1. BaCa2Pb3S6 in C2/m: r2SCAN meta-GGA mean nearest-neighbour (NN) distance of calcium for a coordination number of 6 2.898 Å, mean nearest-neighbour (NN) distance of barium for a coordination number of 6 3.088 Å
2. Ba1 Ca1 S4 Sr2 in No. 65: r2SCAN meta-GGA mean nearest-neighbour (NN) distance of calcium for a coordination number of 6 2.918 Å